Calculations on Sn6Si5C (P3m1) with LDA yield a calculated Eg of 0.00 eV.
Calculations on C15 ZrZn2 (Fd-3m) with MACE-MPA-0 (machine-learned potential) (remark: without LO-TO splitting) yield a highest-frequency Γ mode without LO–TO splitting of 190 cm⁻¹.